the aqueous conversion of [NbO(C3H2O4)(OH)(H2O)2] (distorted octahedral, singlet, ligand bound by 2 carboxyl O) to [NbO(C3H3O4)(OH)2(H2O)2] (octahedral, singlet, ligand bound by 1 carboxyl O, protonated at carboxyl O) (balanced by liquid water; ligand, in any protonation state: malonate) was studied in r2SCAN-D4/SMD//B3LYP-D4 with no outer waters (remark: not checked against measurements), where its ΔG°(25 °C) equals -2.6 kJ/mol.
Within PBEsol on rescaled r2SCAN geometries, a free-standing wire, 1.2 nm across and running along [110], of AlPt (P2$_1$3) (54 atoms per unit cell, composition Al$_{27}$Pt$_{27}$) (remark: not checked against measurements) is found to have a formation energy per atom relative to the parent bulk crystal at 0 K of 0.641 eV/atom and a surface excess energy based on nominal area at 0 K of 2.14 J/m^2.